Computed values

With r2SCAN meta-GGA, we obtain for Mg5Rh2ZnIn2 (space group P4/mbm, no. 127) a permittivity at 633 nm (ε1) of -12 and a permittivity at 633 nm (ε2) of 19.

With r2SCAN meta-GGA, we obtain for Cu2AuIn (space group Pmmn, no. 59) a permittivity at 633 nm (ε1) of -12 and a permittivity at 633 nm (ε2) of 6.6.

With r2SCAN meta-GGA, we obtain for SrPdPtGa2 (space group P4/nmm, no. 129) a permittivity at 633 nm (ε1) of -11 and a permittivity at 633 nm (ε2) of 14.

Calculations on Ti4TaMn5 (space group P4/mmm) with r2SCAN meta-GGA yield a permittivity at 633 nm (ε1) of 8.3 and a permittivity at 633 nm (ε2) of 20.

Calculations on La2PtCu2 (space group C2/m, no. 12) with r2SCAN meta-GGA yield a permittivity at 633 nm (ε1) of -5.5 and a permittivity at 633 nm (ε2) of 12.

Calculations on PuRh2Au (space group P4/mmm, no. 123) with r2SCAN meta-GGA yield a permittivity at 633 nm (ε1) of 14 and a permittivity at 633 nm (ε2) of 18.

With r2SCAN meta-GGA, we obtain for Ba2Pt6InAl (space group R-3m, no. 166) a permittivity at 633 nm (ε1) of -1.8 and a permittivity at 633 nm (ε2) of 19.

Calculations on Li6Mg3Zn (space group P21/m) with r2SCAN meta-GGA yield a permittivity at 633 nm (ε1) of -12 and a permittivity at 633 nm (ε2) of 13.